{"compound": "gaseous InMe2(NH3)", "system": "name: amminedimethylindium", "method": "ωB97M-V//ωB97X-D3(BJ)", "In 5p character of the orbital vacated on vertical ionization [%]": 42, "In 5s character of the orbital vacated on vertical ionization [%]": 26, "C 2p character of the orbital vacated on vertical ionization [%]": 16, "H 1s character of the orbital vacated on vertical ionization [%]": 5, "residual weight of the vertically ionized orbital after projecting out the occupied free-atom shells [%]": 8, "r_rms of the orbital vacated on vertical ionisation [angstrom]": 2.0}